| crystal | space group | method | remark | heat of formation [eV atom⁻¹] |
|---|---|---|---|---|
| orthorhombic Ca$_2$Pt$_2$Sn | Immm, No. 71 | r2SCAN+SOC | doubtful: it includes the strain energy of another functional's geometry | -1.0 |
| monoclinic Hf$_2$Nb$_2$C$_3$ | C2/m, No. 12 | r2SCAN-L | doubtful: it includes the strain energy of another functional's geometry | -0.9 |
| orthorhombic Mg$_3$TiCo$_3$Rh | I2$_1$2$_1$2$_1$, No. 24 | r2SCAN | - | -0.1 |
| trigonal WCuAl | P3$_1$12, No. 151 | r2SCAN | - | 0.2 |
| Ca2Ir2Al3 | C2/m | N12 | doubtful: it includes the strain energy of another functional's geometry | -0.6 |
| orthorhombic ordered Rb$_2$Al$_{2.5}$In$_{0.5}$ | Imm2, No. 44 | PBEsol | - | 0.0 |
| Ta5Ni8 | R-3m | r2SCAN | - | -0.2 |
| hexagonal Mg$_3$Au | P6$_3$cm, No. 185 | r2SCAN | - | -0.4 |
| BiPS | Pnma | MACE-MPA-0 (machine-learned potential) | doubtful: it relaxed to a cell whose proportions differ from the given one's by over 8% | -0.1 |
| orthorhombic PbGe$_{11}$O$_{16}$ | C222, No. 21 | PBEsol | - | -1.3 |
| BaV2F12 | P1 | rVV10 | - | -3.1 |
| tetragonal MgGa$_2$SiN$_4$ | I$\bar{4}$2m, No. 121 | PBEsol+D3(BJ) | doubtful: it includes the strain energy of another functional's geometry | -1.1 |
| orthorhombic CoNi$_2$Cu$_3$Al$_6$ | Cmmm, No. 65 | AM05 | doubtful: it includes the strain energy of another functional's geometry | -0.5 |
| Y2Al3Si2 | C2/m | LDA | doubtful: it includes the strain energy of another functional's geometry | -0.6 |
| orthorhombic Pt$_4$NiCo$_5$ | Cmmm, No. 65 | PBEsol | - | -0.1 |
| trigonal AlGeO$_3$ | P$\bar{3}$1m, No. 162 | SevenNet-l3i5 (machine-learned potential) | - | -2.3 |
| monoclinic InHBr | C2/m, No. 12 | TM | doubtful: it includes the strain energy of another functional's geometry | -0.4 |
| tetragonal IrCo$_4$Al$_5$ | P4/mmm, No. 123 | MACE-MPA-0 (machine-learned potential) | - | -0.7 |
| tetragonal Ta$_2$AgPd$_3$Cu$_2$ | I4/mmm, No. 139 | PBEsol | - | -0.2 |
| LaIr2B2C | I4/mmm | vdW-DF-cx | doubtful: it includes the strain energy of another functional's geometry | -0.6 |
| trigonal Au$_5$In$_2$Sb$_2$ | P$\bar{3}$m1, No. 164 | r2SCAN+rVV10 | doubtful: it includes the strain energy of another functional's geometry | -0.1 |
| trigonal Ca$_3$ScTi$_2$O$_9$ | P$\bar{3}$m1, No. 164 | PBEsol | - | -3.0 |
| tetragonal In$_2$ScAg$_2$Pd | I4/mmm, No. 139 | HSE06 | doubtful: it includes the strain energy of another functional's geometry | -0.4 |
| Y5AuTe4 | I4/m | r2SCAN+SOC | doubtful: it includes the strain energy of another functional's geometry | -1.5 |
| Na5SbO5 | C2/m | RPA@r2SCAN | - | -1.8 |
| Cs2SnHgBr6 | R-3 | LDA | doubtful: it includes the strain energy of another functional's geometry | -1.4 |
| tetragonal Au$_3$SnSb$_2$ | I4/mmm, No. 139 | PET-MAD-S 1.6 (machine-learned potential) | - | 0.0 |
| Sc4FeCoSi2Ge2 | Cm | LDA | doubtful: it includes the strain energy of another functional's geometry | -0.9 |
| monoclinic Pd$_2$AuCu$_2$ | C2/m, No. 12 | WC | doubtful: it includes the strain energy of another functional's geometry | -0.1 |
| trigonal U$_4$ReOsAl$_6$ | P$\bar{3}$m1, No. 164 | PBEsol | - | -0.1 |
| LaZrNbN3 | P21/m | mBEEF | doubtful: it includes the strain energy of another functional's geometry | -1.5 |
| monoclinic Y$_6$PSb$_5$ | C2/m, No. 12 | TM | doubtful: it includes the strain energy of another functional's geometry | -1.3 |